Simulation summary

Compound	Case	Functional	Remark	net Bader charge of the zirconium atom in the ground state [e]
hydroxylated monoclinic ZrO2(-111), with 4.5 bridging OH per nm²	surface Zr atom (bonded to 6 O, and to O of the adsorbate; 1.3 Å below the adsorbate-free surface's top heavy atom) beside the adsorbed product of the step O-Hf(NMe2)3* + H2O → O-Hf(NMe2)2(OH)* + HNMe2 (earlier: Hf(NMe2)4 binds at O-H and loses NMe2 as HNMe2), coverage 0.75 per nm²	r2SCAN on r2SCAN+rVV10 geometries	the product may have lower forms	2.68